Simulation summary

When Ca on the La site (Ca_{La}) in ordered LaGa0.5Al0.5O3 (R-3) is calculated with r2SCAN, against HSE06's band edges, the acceptor level above the VBM is 0.70 eV and the deepest defect level measured from the nearest band edge is 0.70 eV. When Mg on Ga's site in InGa3N4 (I-42m) is calculated with r2SCAN, against HSE06's band edges, the acceptor level above the VBM is 0.22 eV and the deepest defect level measured from the nearest band edge is 0.22 eV.